2H-WSe2, K replacing W
functional: r2SCAN+rVV10 with HSE06 band edges
remark: not converged with the cell's size
(0/1-) CTL above the VBM: 0.51 eV
(0/1-) CTL below the CBM: 0.99 eV

ZnInGaO4 (R3m), interstitial Si
functional: DD-RSH-CAM + a hydrogenic model with r2SCAN's band mass
remark: a lower state may be missing; a less sure level; the host's gap may be too wide; this method missed its lab check
(2+/1+) CTL above the VBM: 4.36 eV
(2+/1+) CTL below the CBM: 0.11 eV
(1+/0) CTL above the VBM: 4.44 eV
(1+/0) CTL below the CBM: 0.03 eV